First-principles data

Formula, Case, Theory, Remark, Height of In relative to the top atomic plane of the clean surface [Å], off-centre displacement of the indium atom [Å], Distance between In and the closest N atom [Å], net Bader charge of In [e], Largest shift in a host atom's position [Å]
In in place of one Ta atom 0.9 Å below the N-terminated ε-TaN(10-11) surface, In relaxes off the site, rev-vdW-DF2, a host atom moved far off its site, 0.15, 1.05, 2.35, 0.35, 1.38